Within r2SCAN, TaNbV2O10 [Pm, No. 6] is found to have a unit-cell parameter a of 3.781 Å, a length of lattice vector b of 3.631 Å, a lattice constant c of 12.68 Å, a volumetric mass density of 5.144 g/cm³, an average distance from each atom to its closest neighbor of 1.816 Å and a lattice parameter β (conventional cell) of 96.75 °.
Within LDA, WZ AlAs (-3% (0001) biaxial strain) is found to have a unit-cell parameter a of 3.862 Å, a lattice constant c of 6.651 Å, a volumetric mass density of 3.939 g/cm³, an average distance from each atom to its closest neighbor of 2.399 Å, a d_min(As–first shell) of 2.399 Å and a maximum first-shell bond length around arsenic of 2.440 Å. In experiments on unstrained AlAs (zincblende, F-43m), the density is 3.74 g/cm³ (300 K).
Chevrel phase LuMo6S8 (-1.2% (0001) biaxial strain) was studied in LDA, where its unit-cell parameter a equals 8.783 Å, its lattice constant c equals 11.22 Å, its volumetric mass density equals 6.693 g/cm³, its average distance from each atom to its closest neighbor equals 2.408 Å, its d_min(S–first shell) equals 2.382 Å and its maximum first-shell bond length around sulfur equals 2.657 Å. Measurements on unstrained LuMo6S8 (rhombohedral, R-3) find a = 9.08, c = 11.15 Å (hexagonal axes).
AlGa3O6 [R3, No. 146] (+1.5% (0001) biaxial strain) was studied in PBE, where its unit-cell parameter a equals 5.076 Å, its lattice constant c equals 13.38 Å, its volumetric mass density equals 5.543 g/cm³, its average distance from each atom to its closest neighbor equals 1.944 Å, its d_min(O–first shell) equals 1.915 Å and its maximum first-shell bond length around oxygen equals 2.141 Å.
Within PBE, Co3NiSi4 [R3] (-1.5% biaxial strain in the (0001) plane) is found to have a unit-cell parameter a of 6.183 Å, a lattice constant c of 7.819 Å, a volumetric mass density of 6.694 g/cm³, an average distance from each atom to its closest neighbor of 2.307 Å, a d_min(Ni–first shell) of 2.325 Å and a maximum first-shell bond length around nickel of 2.724 Å.
PtNiGeSi [Pm, No. 6] (P = 7.5 GPa) was studied in PBEsol, where its unit-cell parameter a equals 5.388 Å, its length of lattice vector b equals 3.449 Å, its lattice constant c equals 5.789 Å, its volumetric mass density equals 10.95 g/cm³ and its average distance from each atom to its closest neighbor equals 2.330 Å.
Within r2SCAN, NbVO4 [Cmmm, No. 65] (+0.75% uniaxial strain parallel to [001]) is found to have a unit-cell parameter a of 6.537 Å, a length of lattice vector b of 6.634 Å, a lattice constant c of 3.041 Å, a volumetric mass density of 5.234 g/cm³, an average distance from each atom to its closest neighbor of 1.985 Å and a d_min(Nb–first shell) of 1.966 Å.
Within r2SCAN+D3(BJ), Bi2O3 [Fd-3m] is found to have a unit-cell parameter a of 11.19 Å, a volumetric mass density of 8.847 g/cm³ and an average distance from each atom to its closest neighbor of 2.117 Å. When Bi2O3 (α (bismite), P21/c) is measured, the density is 9.371 g/cm³ (298 K, X-ray density).
HfReS2Te2 [Imm2, No. 44] (-2% (001) biaxial strain) was studied in PBE, where its unit-cell parameter a equals 6.755 Å, its length of lattice vector b equals 7.994 Å, its lattice constant c equals 10.91 Å, its volumetric mass density equals 7.711 g/cm³, its average distance from each atom to its closest neighbor equals 2.544 Å and its d_min(Hf–first shell) equals 2.439 Å.
Ba3NiO4F [I4/mcm, No. 140] was studied in PBE+U, where its unit-cell parameter a equals 7.261 Å and its lattice constant c equals 11.77 Å.
Within PBE, TiSiC2 [P3m1] is found to have a unit-cell parameter a of 3.213 Å, a lattice constant c of 10.59 Å, a volumetric mass density of 3.507 g/cm³ and an average distance from each atom to its closest neighbor of 1.942 Å.
Hf2WMo3N6 [P3m1, No. 156] (P = 1.5 GPa) was studied in r2SCAN, where its unit-cell parameter a equals 2.920 Å, its lattice constant c equals 17.16 Å, its volumetric mass density equals 11.96 g/cm³, its average distance from each atom to its closest neighbor equals 2.201 Å, its d_min(W–first shell) equals 2.188 Å and its maximum first-shell bond length around tungsten equals 2.201 Å.
Ga6TeS2Se3 [P321, No. 150] (-3.6% (0001) biaxial strain) was studied in PBE+D3(BJ), where its unit-cell parameter a equals 6.289 Å, its lattice constant c equals 16.39 Å, its volumetric mass density equals 5.012 g/cm³, its average distance from each atom to its closest neighbor equals 2.414 Å, its d_min(Ga–first shell) equals 2.339 Å and its maximum first-shell bond length around gallium equals 2.619 Å.
Within PBE+U, Rb2V4O7 [P-31m, No. 162] is found to have a unit-cell parameter a of 5.369 Å and a lattice constant c of 7.169 Å.
Ge8SSe7 [Pm, No. 6] (-3% (001) biaxial strain) was studied in rev-vdW-DF2, where its unit-cell parameter a equals 8.482 Å, its length of lattice vector b equals 3.750 Å, its lattice constant c equals 11.05 Å, its volumetric mass density equals 5.510 g/cm³, its average distance from each atom to its closest neighbor equals 2.555 Å and its d_min(Ge–first shell) equals 2.452 Å.
Within PBE, MnCu5 [P2/m] is found to have a unit-cell parameter a of 4.481 Å, a length of lattice vector b of 2.604 Å, a lattice constant c of 6.347 Å, a volumetric mass density of 8.356 g/cm³, an average distance from each atom to its closest neighbor of 2.574 Å and a lattice parameter β (conventional cell) of 90.36 °.